Relaxed structures from a DFT study of these cases:
- a Si dangling bond (backed by two N and one O) with Al in place of the Si near the interface of Si4O5N2 on Si(001)
- a Si dangling bond (backed by two N and one O) near the interface of Si4O5N2 on Si(001)

They can include metastable forms and reference structures, such as a clean host or a free molecule. Learned potentials proposed many of the starting structures, and made any amorphous part.

A periodic cell (AlH5N22O54Si153, charge -2), relaxed in r2SCAN:
235
Lattice="11.5491 0 0 0 11.5491 0 -0.5436 -0.5228 28.8671" pbc="T T T"
O 10.915 7.295 0.162
O 0.412 11.346 0.253
O 3.304 11.322 0.291
Si 10.319 11.422 0.492
Si 9.291 3.833 0.566
O 5.162 6.022 0.584
Si 4.576 7.529 0.644
Si 4.945 11.255 0.62
Si 2.2 3.564 0.681
Si 5.199 3.283 0.837
Si 9.472 7.451 1.014
Si 2.281 7.582 1.015
Si 1.851 11.352 1.101
Si 9.563 1.781 1.8
O 5.577 8.085 1.8
Si 5.481 5.235 2.037
Si 1.792 5.526 2.031
Si 9.557 9.59 1.954
Si 5.489 1.45 2.128
Si 1.838 1.821 2.228
Si 9.377 5.509 2.22
Si 5.545 9.669 2.274
Si 1.823 9.427 2.367
Si 7.588 1.724 3.246
Si 11.354 1.852 3.403
Si 7.393 5.607 3.416
Si 11.398 5.561 3.425
Si 7.624 9.654 3.382
Si 3.655 5.561 3.502
Si 11.344 9.455 3.508
Si 3.7 1.724 3.622
Si 3.697 9.565 3.725
Si 7.488 3.649 4.734
Si 7.506 7.612 4.709
Si 7.592 -0.062 4.812
Si 11.353 7.5 4.816
Si 11.368 11.445 4.785
Si 3.698 3.685 4.913
Si 11.374 3.701 4.853
Si 3.699 7.516 4.875
Si 3.651 11.445 5.045
Si 9.41 7.534 6.145
Si 9.481 -0.109 6.193
Si 1.742 3.686 6.232
Si 5.641 3.681 6.219
Si 9.41 3.701 6.159
Si 1.736 7.537 6.188
Si 5.644 7.56 6.184
Si 5.665 11.429 6.218
Si 1.676 11.431 6.25
Si 5.642 5.631 7.549
Si 9.425 5.629 7.537
Si 1.714 9.474 7.536
Si 5.62 9.487 7.547
Si 9.446 9.481 7.509
Si 1.726 1.783 7.606
Si 5.625 1.771 7.589
Si 9.455 1.795 7.564
Si 1.742 5.629 7.573
Si 3.68 1.756 8.919
Si 7.538 1.764 8.939
Si 3.695 5.641 8.918
Si 7.535 5.636 8.945
Si 11.357 5.633 8.929
Si 3.654 9.498 8.875
Si 7.54 9.497 8.909
Si 11.36 9.491 8.906
Si 11.365 1.781 8.954
Si -0.176 -0.154 10.317
Si 3.661 -0.164 10.288
Si 7.522 -0.155 10.322
Si -0.167 3.697 10.299
Si 3.686 3.682 10.262
Si 7.524 3.686 10.275
Si -0.171 7.592 10.275
Si 3.66 7.6 10.262
Si 7.533 7.59 10.28
Si 9.44 3.647 11.619
Si 1.776 3.66 11.638
Si 5.6 3.691 11.626
Si 9.465 7.623 11.625
Si 5.586 7.668 11.606
Si 1.764 -0.164 11.687
Si 5.566 -0.153 11.664
Si 9.454 -0.147 11.685
Si 1.752 7.57 11.652
Si 9.48 5.628 12.832
Si 5.536 5.702 12.841
Si 5.563 1.765 13.017
Si 1.761 5.597 12.957
Si 1.757 1.759 13.065
Si 9.443 1.762 13.064
Si 1.805 9.471 13.078
Si 5.617 9.532 13.114
Si 9.447 9.506 13.085
Si 7.513 5.785 14.037
Si -0.212 5.461 14.24
Si 3.698 5.679 14.315
Si -0.176 1.714 14.446
Si 7.477 1.73 14.393
Si 3.684 1.82 14.449
Si -0.147 9.438 14.408
Si 3.713 9.468 14.533
Si 7.554 9.631 14.532
Si 7.317 3.873 15.28
Si -0.127 7.381 15.531
Si 7.519 7.547 15.596
Si -0.166 -0.224 15.833
Si 3.756 -0.094 15.829
Si -0.264 3.634 15.811
Si 3.615 3.814 15.761
Si 3.732 7.482 15.876
Si 7.622 -0.015 16.074
Si 9.071 3.866 16.719
Si 5.631 4.443 16.815
Si 9.482 7.089 16.766
Si 5.774 6.789 16.949
Si 1.683 6.893 16.922
Si 1.778 0.189 17.05
Si 1.682 4.403 17.034
H 1.746 1.685 17.087
Si 5.582 -0.039 17.346
N 9.286 5.428 17.415
Si 9.689 -0.023 17.48
O 8.309 2.738 17.728
O 1.389 7.855 18.243
O 5.328 10.129 18.272
O 6.073 3.938 18.364
N 9.77 7.636 18.418
O 10.261 1.132 18.549
N 5.652 1.33 18.483
O 1.899 3.745 18.535
O 6.272 6.972 18.518
O 9.479 10.253 18.482
Si 6.928 2.574 18.59
Si 9.701 6.007 18.941
Si 1.87 -0.041 19.39
Si 9.382 8.94 19.416
O 11.13 5.451 19.471
O 3.413 8.677 19.637
Si 4.426 9.95 19.629
Si 1.801 8.385 19.701
N 3.562 -0.096 19.779
Si 4.556 1.326 19.88
Si 7.137 7.051 19.882
Si 10.899 1.342 20.038
N 1.076 1.498 19.976
Si 1.928 3.07 20.003
N 7.798 8.652 20.019
O 7.542 2.284 20.058
N 8.485 5.915 20.125
N 1.173 10.002 20.057
N 3.506 2.615 20.502
O 1.344 7.117 20.699
O 7.603 -0.332 20.805
Si 0.445 5.71 20.822
O 10.355 9.04 20.771
O 10.61 0.023 20.925
O 10.223 2.545 20.904
H 6.153 6.821 20.943
O 5.429 9.707 20.874
O 1.343 4.315 20.982
Si 7.038 9.73 21.087
Si 7.151 1.18 21.195
Si -0.116 10.206 21.174
N 5.489 1.265 21.361
Si 9.016 5.64 21.726
N 10.746 5.865 22.036
Al 4.21 2.221 22.135
O 8.635 4.147 22.229
Si 9.318 2.684 22.261
O 8.097 1.627 22.431
O 8.098 6.677 22.566
O 7.352 9.26 22.62
O 0.523 10.371 22.667
Si 7.24 7.805 23.325
O 5.649 7.421 23.362
O 10.229 2.475 23.572
Si 10.956 6.156 23.723
O 3.824 2.15 23.764
H 1.15 4.628 23.778
O 10.808 7.741 24.075
Si 1.013 10.889 24.146
O 2.524 -0.052 24.273
N 0.857 5.444 24.301
O 3.235 8.082 24.319
H 7.124 4.327 24.376
O 9.643 5.529 24.464
O 0.071 0.553 24.639
Si 4.715 7.507 24.683
Si 3.553 1.047 24.933
Si 10.507 1.674 24.949
N 7.836 7.74 24.927
N 0.888 9.484 25.112
N 7.111 4.943 25.174
Si 8.384 6.081 25.331
Si 10.913 8.758 25.343
O 4.901 0.265 25.396
O 4.606 6.018 25.36
O 9.794 9.918 25.423
Si 2.202 8.492 25.526
O 9.214 0.925 25.576
N 5.379 8.617 25.812
O 11.02 2.781 25.992
Si 1.348 5.53 25.959
Si 7.059 8.832 26.035
N 7.272 10.555 26.007
O 3.007 1.878 26.218
Si 5.728 5.131 26.171
O 1.814 7.062 26.186
Si 8.9 11.022 26.234
O 2.468 4.432 26.364
Si 5.92 -0.083 26.636
O 2.961 9.377 26.63
O 10.891 7.916 26.717
N 5.083 3.659 26.783
N 8.875 6.161 26.948
Si 3.388 3.26 27.031
N 0.008 5.255 27.009
Si 4.451 9.098 27.168
O 6.482 1.298 27.272
Si -0.389 3.616 27.366
O 6.298 6.035 27.404
Si 10.465 6.514 27.431
O 7.451 8.382 27.55
O 9.231 11.021 27.82
Si 6.07 2.743 27.93
N 5.096 10.535 27.864
Si 7.628 6.797 27.958
O 0.733 2.843 28.213
O 4.36 7.869 28.191
O 9.88 3.594 28.309
O 7.434 3.439 28.447
H 1.221 7.302 28.523
N 3.192 3.001 28.744

A periodic cell (AlH5N22O54Si153), relaxed in r2SCAN:
235
Lattice="11.5491 0 0 0 11.5491 0 -0.5436 -0.5228 28.8671" pbc="T T T"
O 10.908 7.294 0.164
O 3.296 11.328 0.315
O 0.389 11.357 0.291
Si 10.294 11.423 0.489
Si 9.284 3.841 0.564
O 5.154 6.024 0.591
Si 4.939 11.253 0.613
Si 2.187 3.563 0.671
Si 4.571 7.533 0.651
Si 5.189 3.284 0.827
Si 9.462 7.449 1.002
Si 2.27 7.587 1.01
Si 1.839 11.355 1.112
Si 9.555 1.79 1.807
O 5.552 8.075 1.835
Si 5.471 5.237 2.038
Si 1.786 5.531 2.027
Si 9.546 9.583 1.952
Si 5.48 1.454 2.131
Si 1.832 1.825 2.236
Si 9.37 5.516 2.224
Si 5.529 9.668 2.279
Si 1.812 9.425 2.369
Si 7.578 1.722 3.259
Si 11.345 1.86 3.409
Si 7.386 5.607 3.418
Si 11.394 5.561 3.427
Si 7.611 9.656 3.384
Si 3.646 5.562 3.504
Si 11.333 9.458 3.506
Si 3.693 1.724 3.63
Si 3.683 9.569 3.732
Si 7.492 3.651 4.733
Si 7.494 7.614 4.702
Si 7.579 -0.064 4.815
Si 11.348 7.502 4.808
Si 11.357 11.449 4.779
Si 3.695 3.688 4.913
Si 11.373 3.704 4.857
Si 3.695 7.517 4.87
Si 3.637 11.448 5.05
Si 9.402 7.537 6.135
Si 1.662 -0.111 6.25
Si 9.473 -0.104 6.191
Si 1.741 3.685 6.234
Si 5.64 3.675 6.215
Si 9.41 3.703 6.162
Si 1.73 7.537 6.181
Si 5.636 7.56 6.182
Si 5.654 11.429 6.218
Si 9.415 5.633 7.539
Si 1.704 9.478 7.53
Si 5.614 9.485 7.548
Si 9.441 9.482 7.509
Si 1.72 1.783 7.61
Si 5.623 1.769 7.591
Si 9.452 1.795 7.57
Si 1.741 5.632 7.575
Si 5.646 5.63 7.551
Si 3.677 1.757 8.918
Si 7.534 1.764 8.942
Si 3.695 5.638 8.913
Si 7.531 5.635 8.95
Si 11.351 5.636 8.926
Si 3.644 9.502 8.864
Si 7.534 9.495 8.907
Si 11.355 9.489 8.902
Si 11.362 1.783 8.959
Si 3.657 7.604 10.248
Si -0.176 -0.158 10.312
Si 3.658 -0.164 10.281
Si 7.522 -0.155 10.319
Si -0.176 3.7 10.295
Si 3.683 3.682 10.257
Si 7.522 3.686 10.276
Si -0.175 7.593 10.272
Si 7.529 7.59 10.279
Si 9.436 3.647 11.621
Si 1.772 3.663 11.635
Si 5.596 3.69 11.627
Si 9.461 7.619 11.628
Si 5.578 7.67 11.605
Si 1.765 -0.167 11.686
Si 5.563 -0.155 11.661
Si 9.454 -0.15 11.682
Si 1.749 7.568 11.654
Si 9.476 5.625 12.835
Si 5.53 5.705 12.839
Si 5.564 1.763 13.017
Si 1.758 5.594 12.959
Si 1.752 1.759 13.059
Si 9.443 1.76 13.06
Si 1.804 9.469 13.083
Si 5.615 9.53 13.112
Si 9.448 9.505 13.082
Si 7.508 5.787 14.031
Si -0.216 5.456 14.236
Si 3.695 5.675 14.311
Si -0.177 1.708 14.44
Si 7.478 1.725 14.387
Si 3.678 1.817 14.442
Si -0.151 9.435 14.406
Si 3.716 9.466 14.531
Si 7.553 9.631 14.522
Si 7.319 3.87 15.269
Si -0.129 7.376 15.527
Si 7.523 7.55 15.591
Si -0.164 -0.227 15.831
Si 3.751 -0.095 15.826
Si -0.27 3.626 15.808
Si 3.611 3.811 15.756
Si 3.733 7.478 15.872
Si 7.618 -0.013 16.075
Si 9.065 3.862 16.718
Si 5.63 4.438 16.808
Si 9.482 7.081 16.771
Si 5.775 6.792 16.948
Si 1.681 6.893 16.925
Si 1.68 4.391 17.04
Si 1.776 0.183 17.051
H 1.754 1.681 17.057
Si 5.575 -0.04 17.35
N 9.285 5.423 17.408
Si 9.687 -0.031 17.483
O 8.299 2.726 17.706
O 1.385 7.85 18.237
O 6.074 3.937 18.348
O 5.317 10.121 18.253
N 9.767 7.63 18.412
O 10.258 1.129 18.535
N 5.643 1.331 18.471
O 1.898 3.734 18.531
O 6.27 6.965 18.51
O 9.47 10.238 18.464
Si 6.923 2.567 18.585
Si 9.696 6 18.944
Si 1.864 -0.046 19.395
Si 9.376 8.934 19.416
O 11.129 5.447 19.462
O 3.408 8.672 19.619
Si 4.42 9.944 19.621
Si 1.798 8.381 19.701
N 3.559 -0.1 19.763
Si 4.548 1.323 19.879
Si 7.13 7.046 19.884
Si 10.892 1.338 20.034
N 1.07 1.492 19.966
O 7.541 2.277 20.046
Si 1.923 3.063 20.007
N 7.791 8.646 20.012
N 8.478 5.908 20.12
N 1.169 9.997 20.053
N 3.5 2.61 20.5
O 1.339 7.112 20.69
O 7.598 -0.336 20.79
Si 0.439 5.705 20.822
O 10.352 9.034 20.762
O 10.601 0.014 20.909
O 10.217 2.541 20.895
H 6.138 6.815 20.935
O 5.426 9.702 20.861
O 1.335 4.31 20.975
Si 7.033 9.727 21.082
Si 7.149 1.174 21.189
Si -0.123 10.202 21.173
N 5.486 1.263 21.352
Si 9.008 5.636 21.727
N 10.739 5.865 22.031
Al 4.212 2.222 22.136
O 8.628 4.142 22.224
Si 9.314 2.681 22.258
O 8.096 1.62 22.422
O 8.088 6.676 22.559
O 7.346 9.259 22.614
O 0.514 10.373 22.665
Si 7.232 7.805 23.322
O 5.641 7.425 23.363
O 10.226 2.474 23.567
Si 10.949 6.156 23.721
O 3.826 2.148 23.765
H 1.149 4.631 23.778
O 10.8 7.74 24.077
Si 1.006 10.89 24.145
O 2.517 -0.052 24.273
N 0.85 5.445 24.302
O 3.226 8.086 24.324
H 7.112 4.33 24.374
O 9.635 5.528 24.46
O 0.063 0.551 24.642
Si 4.705 7.509 24.683
Si 3.546 1.046 24.931
Si 10.499 1.673 24.944
N 7.828 7.739 24.926
N 0.881 9.486 25.115
N 7.103 4.942 25.177
Si 8.377 6.08 25.325
Si 10.906 8.758 25.343
O 4.893 0.265 25.403
O 4.595 6.021 25.363
O 9.785 9.916 25.429
Si 2.193 8.494 25.53
O 9.204 0.927 25.575
N 5.372 8.616 25.818
O 11.005 2.78 25.994
Si 1.341 5.533 25.957
Si 7.053 8.831 26.034
N 7.263 10.555 26.012
O 3.001 1.876 26.221
Si 5.719 5.134 26.168
O 1.805 7.063 26.193
Si 8.892 11.024 26.228
O 2.457 4.432 26.372
Si 5.914 -0.081 26.635
O 2.951 9.37 26.646
O 10.883 7.918 26.721
N 5.074 3.661 26.787
N 8.867 6.159 26.948
Si 3.379 3.26 27.024
N 0.002 5.255 27.014
Si 4.446 9.098 27.168
O 6.475 1.297 27.285
Si -0.401 3.618 27.361
O 6.286 6.031 27.41
Si 10.457 6.514 27.427
O 7.445 8.382 27.552
O 9.22 11.028 27.822
Si 6.063 2.746 27.922
Si 7.617 6.795 27.948
N 5.089 10.539 27.87
O 0.709 2.833 28.222
O 4.369 7.885 28.216
O 9.874 3.604 28.319
O 7.418 3.441 28.47
H 1.211 7.304 28.519
N 3.179 3.002 28.747

A periodic cell (AlH5N22O54Si153), relaxed in HSE06:
235
Lattice="11.5491 0 0 0 11.5491 0 -0.5436 -0.5228 28.8671" pbc="T T T"
O 10.912 7.281 0.162
O 3.294 11.32 0.337
O 0.387 11.356 0.32
Si 10.295 11.42 0.513
Si 9.289 3.828 0.57
O 5.157 6.03 0.615
Si 4.935 11.247 0.624
Si 2.19 3.568 0.683
Si 4.573 7.535 0.677
Si 5.177 3.29 0.836
Si 9.471 7.443 0.999
Si 2.273 7.581 1.039
Si 1.839 11.353 1.131
Si 9.561 1.787 1.828
O 5.552 8.076 1.859
Si 9.553 9.575 1.966
Si 5.476 1.456 2.135
Si 5.469 5.237 2.054
Si 1.794 5.526 2.053
Si 1.839 1.827 2.248
Si 9.376 5.511 2.225
Si 5.529 9.668 2.295
Si 1.813 9.424 2.389
Si 7.578 1.719 3.267
Si 11.353 1.86 3.423
Si 7.393 5.602 3.426
Si 11.396 5.558 3.438
Si 7.616 9.653 3.393
Si 3.65 5.563 3.524
Si 11.334 9.454 3.522
Si 3.698 1.723 3.642
Si 3.685 9.57 3.747
Si 7.496 3.646 4.741
Si 7.498 7.611 4.708
Si 7.582 -0.065 4.822
Si 11.351 7.498 4.819
Si 11.36 11.448 4.788
Si 3.701 3.686 4.926
Si 11.376 3.703 4.869
Si 3.698 7.518 4.883
Si 3.64 11.449 5.062
Si 9.404 7.534 6.143
Si 9.476 -0.104 6.197
Si 1.745 3.685 6.242
Si 5.646 3.673 6.224
Si 9.412 3.7 6.17
Si 1.733 7.535 6.191
Si 5.642 7.559 6.189
Si 5.659 11.428 6.225
Si 1.664 -0.111 6.258
Si 9.418 5.631 7.545
Si 1.707 9.478 7.536
Si 9.444 9.482 7.513
Si 1.722 1.783 7.616
Si 5.628 1.767 7.598
Si 9.455 1.794 7.575
Si 1.744 5.631 7.582
Si 5.651 5.63 7.556
Si 5.62 9.485 7.554
Si 3.68 1.756 8.921
Si 7.538 1.762 8.947
Si 3.699 5.638 8.917
Si 11.354 5.636 8.929
Si 3.649 9.502 8.867
Si 7.539 9.495 8.911
Si 11.358 9.491 8.905
Si 11.364 1.783 8.962
Si 7.535 5.635 8.954
Si 3.661 7.606 10.249
Si -0.173 -0.158 10.314
Si 3.662 -0.165 10.282
Si 7.526 -0.156 10.322
Si -0.173 3.7 10.296
Si 3.687 3.681 10.257
Si 7.526 3.685 10.276
Si -0.172 7.594 10.272
Si 7.534 7.591 10.28
Si 9.44 3.649 11.619
Si 1.776 3.665 11.633
Si 5.6 3.688 11.624
Si 9.465 7.621 11.627
Si 5.582 7.672 11.602
Si 1.768 -0.166 11.686
Si 5.567 -0.156 11.661
Si 9.457 -0.15 11.683
Si 1.752 7.57 11.652
Si 9.482 5.627 12.83
Si 5.534 5.703 12.83
Si 5.568 1.764 13.013
Si 1.763 5.596 12.955
Si 1.755 1.761 13.055
Si 9.447 1.763 13.057
Si 1.807 9.469 13.082
Si 5.62 9.53 13.11
Si 9.451 9.505 13.081
Si 7.511 5.788 14.018
Si -0.211 5.46 14.231
Si 3.702 5.674 14.3
Si -0.173 1.714 14.434
Si 7.482 1.726 14.381
Si 3.681 1.817 14.435
Si -0.147 9.437 14.404
Si 3.72 9.464 14.526
Si 7.556 9.633 14.52
Si 7.325 3.874 15.258
Si -0.124 7.376 15.525
Si 7.529 7.545 15.578
Si 3.616 3.813 15.743
Si -0.162 -0.22 15.822
Si 3.751 -0.095 15.816
Si -0.267 3.633 15.799
Si 3.745 7.471 15.86
Si 7.618 -0.008 16.068
Si 9.066 3.866 16.712
Si 5.634 4.44 16.793
Si 9.483 7.074 16.764
Si 5.786 6.79 16.941
Si 1.695 6.889 16.912
Si 1.778 0.199 17.037
H 1.757 1.698 17.023
Si 1.687 4.392 17.027
Si 5.571 -0.032 17.342
N 9.291 5.422 17.409
Si 9.689 -0.025 17.477
O 8.293 2.725 17.686
O 1.415 7.841 18.228
O 5.315 10.133 18.245
O 6.072 3.933 18.328
N 9.755 7.634 18.399
O 9.47 10.239 18.444
O 10.258 1.124 18.537
N 5.638 1.338 18.457
O 1.901 3.739 18.517
O 6.289 6.97 18.498
Si 6.921 2.567 18.57
Si 9.695 6.011 18.942
Si 1.868 -0.036 19.38
Si 9.38 8.942 19.404
O 11.126 5.465 19.466
O 3.419 8.682 19.617
Si 4.423 9.958 19.613
N 3.56 -0.089 19.746
Si 1.813 8.384 19.69
Si 4.547 1.334 19.864
N 1.072 1.5 19.949
Si 7.14 7.061 19.877
Si 10.898 1.334 20.031
O 7.54 2.273 20.027
Si 1.923 3.072 19.994
N 7.798 8.661 20.008
N 1.182 10.001 20.035
N 8.484 5.926 20.123
N 3.496 2.613 20.492
O 1.347 7.121 20.681
O 10.368 9.04 20.738
O 7.598 -0.329 20.807
Si 0.442 5.72 20.817
O 5.43 9.718 20.849
O 10.624 0.009 20.903
O 10.221 2.522 20.907
H 6.141 6.835 20.925
O 1.335 4.321 20.958
Si 7.034 9.733 21.082
Si 7.144 1.184 21.179
Si -0.103 10.198 21.16
N 5.482 1.277 21.332
Si 9.016 5.647 21.728
N 10.746 5.883 22.032
Al 4.204 2.216 22.126
O 8.651 4.149 22.212
Si 9.313 2.68 22.261
O 8.076 1.643 22.415
O 8.08 6.673 22.561
O 7.334 9.251 22.61
O 0.534 10.36 22.653
Si 7.222 7.802 23.321
O 5.634 7.423 23.369
O 10.203 2.46 23.582
Si 10.947 6.162 23.724
O 3.834 2.128 23.754
H 1.143 4.636 23.772
O 10.797 7.74 24.093
Si 1.008 10.88 24.138
O 2.51 -0.05 24.282
N 0.841 5.441 24.305
O 3.229 8.075 24.337
H 7.118 4.321 24.389
O 9.628 5.535 24.45
O 0.05 0.532 24.622
Si 4.708 7.504 24.694
Si 3.549 1.042 24.93
N 7.816 7.739 24.926
Si 10.497 1.655 24.95
N 0.885 9.478 25.113
N 7.108 4.94 25.184
Si 8.375 6.085 25.321
O 4.886 0.253 25.41
O 4.609 6.018 25.374
Si 10.912 8.753 25.36
Si 2.193 8.48 25.536
O 9.784 9.9 25.468
O 9.212 0.908 25.598
N 5.368 8.611 25.832
O 11.019 2.752 26.003
Si 1.336 5.522 25.957
Si 7.048 8.828 26.041
N 7.261 10.551 26.032
O 3.016 1.884 26.215
Si 5.729 5.133 26.179
O 1.802 7.05 26.194
Si 8.892 11.013 26.257
O 2.456 4.428 26.372
Si 5.903 -0.089 26.645
O 10.904 7.907 26.731
O 2.947 9.347 26.658
N 5.079 3.665 26.8
N 8.874 6.166 26.94
Si 3.383 3.263 27.026
N -0.003 5.239 27.011
Si 4.441 9.088 27.183
O 6.45 1.29 27.296
Si -0.405 3.603 27.363
O 6.3 6.022 27.422
Si 10.464 6.506 27.427
O 7.445 8.376 27.554
O 9.214 11.022 27.85
Si 6.054 2.74 27.935
Si 7.629 6.793 27.945
N 5.079 10.532 27.88
O 0.696 2.841 28.249
O 4.368 7.889 28.244
O 9.857 3.583 28.304
O 7.41 3.411 28.501
H 1.217 7.28 28.545
N 3.174 3.008 28.748
